Relaxed structures from a DFT study of S on Ge's site next to Sb on Ge's site in Ge (Fd-3m); at the measured lattice

They can include metastable forms, forms that only their symmetry keeps from distorting, and reference structures, such as a clean host or a free molecule. Many lattices were held, and may come from another functional. Learned potentials proposed many of the starting structures, and made any amorphous part.

A supercell with the defect (214 Ge, 1 S and 1 Sb atoms, charge +1), relaxed in r2SCAN:
216
Lattice="-16.9712 0.0001 0 -0.0001 16.9732 0 0 0 -16.9735" pbc="T T T"
Ge -16.258 0.694 -16.27
Ge -10.605 0.704 -16.267
Ge -4.947 0.708 -16.261
Ge -13.428 3.527 -16.273
Ge -7.771 3.531 -16.268
Ge -2.11 3.504 -16.296
Ge -16.251 6.351 -16.287
Ge -10.594 6.357 -16.271
Ge -4.944 6.362 -16.267
Ge -13.405 9.18 -16.297
Ge -7.763 9.193 -16.253
Ge -2.113 9.185 -16.279
Ge -16.26 12.016 -16.27
Ge -10.608 12.019 -16.263
Ge -4.958 12.029 -16.27
Ge -13.433 14.843 -16.269
Ge -2.121 14.835 -16.253
Ge -7.782 14.853 -16.262
Ge -12.015 2.117 -14.855
Ge -0.7 2.107 -14.861
Ge -14.84 4.943 -14.861
Ge -9.178 4.947 -14.855
Ge -3.535 4.903 -14.901
Ge -12.005 7.774 -14.862
Ge -0.69 7.767 -14.881
Ge -14.798 10.612 -14.904
Ge -9.189 10.608 -14.854
Ge -3.533 10.605 -14.877
Ge -12.017 13.439 -14.851
Ge -6.366 13.441 -14.85
Ge -14.845 16.253 -14.856
Ge -3.533 16.264 -14.853
Ge -6.363 2.122 -14.847
Ge -6.338 7.778 -14.827
Ge -0.703 13.413 -14.83
Ge -9.192 16.268 -14.85
Ge -2.092 6.288 -13.516
Ge -13.415 6.351 -13.45
Ge -16.182 9.169 -13.519
Ge -13.431 0.694 -13.443
Ge -7.778 0.705 -13.436
Ge -2.12 0.701 -13.44
Ge -16.251 3.515 -13.45
Ge -10.595 3.529 -13.443
Ge -4.943 3.534 -13.438
Ge -7.774 6.368 -13.432
Ge -10.602 9.19 -13.44
Ge -4.933 9.24 -13.411
Ge -13.432 12.016 -13.441
Ge -7.787 12.028 -13.44
Ge -2.168 12.004 -13.415
Ge -16.269 14.846 -13.432
Ge -10.606 14.85 -13.437
Ge -4.956 14.858 -13.44
Ge -3.526 7.678 -12.121
Ge -0.609 10.6 -12.122
Ge -14.84 2.107 -12.029
Ge -9.18 2.126 -12.025
Ge -3.534 2.115 -12.028
Ge -12.006 4.941 -12.029
Ge -0.692 4.924 -12.038
Ge -6.339 4.974 -12.026
Ge -14.82 7.767 -12.04
Ge -9.19 7.781 -12.021
Ge -12.013 10.609 -12.029
Ge -6.377 10.634 -12.004
Ge -14.872 13.413 -12.026
Ge -9.195 13.442 -12.019
Ge -3.56 13.448 -12.006
Ge -12.025 16.255 -12.025
Ge -6.367 16.269 -12.019
Ge -0.709 16.264 -12.021
S -1.496 8.572 -11.232
Ge -16.261 0.701 -10.61
Ge -10.607 0.703 -10.611
Ge -4.953 0.708 -10.607
Ge -13.406 3.504 -10.619
Ge -7.764 3.546 -10.608
Ge -2.114 3.522 -10.616
Ge -16.185 6.288 -10.639
Ge -10.603 6.359 -10.61
Ge -4.933 6.386 -10.562
Ge -13.422 9.185 -10.616
Ge -7.784 9.196 -10.602
Ge -16.287 12.004 -10.562
Ge -10.609 12.024 -10.607
Ge -5.026 12.096 -10.587
Ge -13.449 14.835 -10.609
Ge -7.798 14.869 -10.603
Ge -2.127 14.854 -10.602
Sb -3.407 10.483 -9.322
Ge -12.009 2.11 -9.192
Ge -6.366 2.122 -9.194
Ge -0.702 2.115 -9.195
Ge -14.8 4.904 -9.194
Ge -9.191 4.949 -9.195
Ge -3.535 4.925 -9.195
Ge -0.608 7.677 -9.203
Ge -12.013 7.775 -9.195
Ge -6.376 7.797 -9.168
Ge -14.825 10.605 -9.197
Ge -9.198 10.613 -9.19
Ge -12.022 13.438 -9.195
Ge -0.724 13.448 -9.169
Ge -6.408 13.484 -9.159
Ge -14.849 16.264 -9.197
Ge -9.203 16.277 -9.188
Ge -3.539 16.272 -9.19
Ge -13.44 0.707 -7.782
Ge -7.791 0.718 -7.775
Ge -2.123 0.707 -7.776
Ge -16.263 3.534 -7.786
Ge -10.611 3.539 -7.78
Ge -4.959 3.529 -7.77
Ge -13.435 6.362 -7.785
Ge -7.788 6.359 -7.773
Ge -2.169 6.386 -7.795
Ge -16.29 9.24 -7.796
Ge -10.609 9.193 -7.777
Ge -13.433 12.029 -7.772
Ge -7.804 12.035 -7.766
Ge -16.262 14.858 -7.774
Ge -10.621 14.86 -7.776
Ge -4.966 14.879 -7.764
Ge -5.025 9.212 -7.705
Ge -2.142 12.096 -7.703
Ge -14.854 2.122 -6.366
Ge -9.2 2.132 -6.36
Ge -3.536 2.122 -6.364
Ge -12.021 4.956 -6.365
Ge -6.368 4.952 -6.361
Ge -0.704 4.973 -6.389
Ge -14.874 7.778 -6.39
Ge -9.195 7.784 -6.361
Ge -3.561 7.797 -6.353
Ge -12.021 10.609 -6.365
Ge -0.726 10.634 -6.352
Ge -14.852 13.441 -6.363
Ge -9.211 13.448 -6.356
Ge -12.03 16.273 -6.362
Ge -6.376 16.287 -6.353
Ge -0.71 16.269 -6.362
Ge -6.408 10.642 -6.32
Ge -3.571 13.484 -6.321
Ge -16.265 0.705 -4.951
Ge -13.434 3.531 -4.958
Ge -2.122 3.547 -4.965
Ge -16.27 6.368 -4.954
Ge -13.449 9.193 -4.965
Ge -10.611 0.708 -4.949
Ge -4.954 0.718 -4.938
Ge -7.784 3.538 -4.945
Ge -10.608 6.364 -4.95
Ge -4.957 6.359 -4.941
Ge -7.799 9.197 -4.93
Ge -2.128 9.196 -4.944
Ge -16.262 12.028 -4.942
Ge -10.619 12.024 -4.94
Ge -4.963 12.035 -4.925
Ge -13.44 14.853 -4.947
Ge -7.787 14.857 -4.942
Ge -2.126 14.869 -4.931
Ge -14.846 4.947 -3.55
Ge -12.021 2.123 -3.537
Ge -6.369 2.132 -3.528
Ge -0.705 2.126 -3.548
Ge -3.534 4.949 -3.538
Ge -9.194 4.955 -3.535
Ge -12.026 7.781 -3.548
Ge -6.368 7.783 -3.534
Ge -0.709 7.781 -3.538
Ge -14.848 10.608 -3.54
Ge -9.203 10.613 -3.525
Ge -3.539 10.613 -3.53
Ge -12.028 13.442 -3.531
Ge -6.373 13.448 -3.518
Ge -0.71 13.442 -3.534
Ge -14.851 16.268 -3.536
Ge -9.198 16.271 -3.531
Ge -3.541 16.277 -3.526
Ge -13.434 0.704 -2.124
Ge -7.78 0.708 -2.118
Ge -2.118 0.703 -2.122
Ge -16.258 3.529 -2.134
Ge -10.605 3.533 -2.123
Ge -4.949 3.539 -2.117
Ge -13.431 6.357 -2.134
Ge -7.779 6.364 -2.121
Ge -2.12 6.359 -2.126
Ge -16.261 9.191 -2.126
Ge -10.606 9.189 -2.122
Ge -4.953 9.193 -2.119
Ge -13.438 12.019 -2.121
Ge -7.789 12.024 -2.109
Ge -2.122 12.024 -2.119
Ge -16.264 14.85 -2.122
Ge -10.61 14.851 -2.118
Ge -4.954 14.86 -2.108
Ge -14.846 2.117 -0.713
Ge -9.191 2.123 -0.707
Ge -3.537 2.11 -0.72
Ge -12.015 4.949 -0.713
Ge -0.701 4.941 -0.723
Ge -6.364 4.956 -0.707
Ge -14.839 7.774 -0.723
Ge -9.18 7.781 -0.702
Ge -3.534 7.775 -0.715
Ge -12.008 10.61 -0.72
Ge -6.364 10.609 -0.707
Ge -0.701 10.609 -0.715
Ge -14.851 13.439 -0.711
Ge -9.198 13.442 -0.7
Ge -3.535 13.438 -0.706
Ge -12.021 16.266 -0.708
Ge -6.367 16.274 -0.698
Ge -0.705 16.255 -0.703
